First-principles data

Zr (zirconium) [P6$_{3}$/mmc], Se substituting for Zr at the I2 intrinsic stacking fault on (0001) | r²SCAN | nearest-neighbour distance of Se at the site closest to the fault plane: 3.092 Å | nearest-neighbor distance of Se far from the fault: 3.144 Å | defect relaxation volume away from the fault, in the bulk-like region: -10.6 Å³